First-principles data

formula, symmetry, system, method, result
VWN2, Amm2, +1.5% strain applied along the [001] axis, DFT-PBEsol, maximum distance from N to its first-shell neighbors 2.155 Å; average transverse strain -0.282 %
Li2LuCl5, I4/m, -0.75% strain applied along the [110] axis, DFT (LDA), c 5.234 Å; volumetric mass density 3.584 g/cc; mean nearest-neighbour distance 2.347 Å; smallest first-neighbour distance of chlorine 2.272 Å; maximum distance from Cl to its first-shell neighbors 2.617 Å; average transverse strain 0.204 %
PdCu4Al4Sn, Cm, "biaxial ε_∥ = +1.5%, (001) plane", DFT-PBEsol, volume 15.0 Å³ per atom
ordered Mo0.5W0.5S2, P-6m2, "biaxial ε_∥ = +1%, (0001) plane", DFT (LDA), volume 17.3 Å³ per atom
Cu2InAlO4, P2/m, -, WC, computed energy gap 1.05 eV
Cd2HgS3, Imm2, -, DFT-PBEsol, lowest q = 0 optical phonon frequency ν_opt (minus sign if imaginary) 33.14 cm-1
Cs2NaAuCl6, I4/mmm, "biaxial ε_∥ = +1.2%, (110) plane", HSE06@PBE, computed energy gap 2.23 eV
MnSiN2, Pna21, -, DFT-PBE, maximum local spin moment 3.849 μB
MoReS6, P4/m, under 4 GPa pressure, DFT-PBE, computed energy gap 0.00 eV
AlBP2, P-3m1, -, DFT-r2SCAN, electronic density of states near the Fermi level (within about 0.2 eV) 0.299 states/eV per atom
BaLaBi, I4/mmm, -, MACE-MPA-0 (machine-learned potential), Voigt–Reuss–Hill shear modulus 15.11 GPa; Hill Young's modulus E_H 38.06 GPa; elastic constant C11 41.33 GPa; elastic constant C12 16.88 GPa; elastic constant C13 17.19 GPa; elastic constant C33 53.39 GPa
HfZr5N6, C2/m, -, MACE-MPA-0 (machine-learned potential), bulk elastic modulus 254 GPa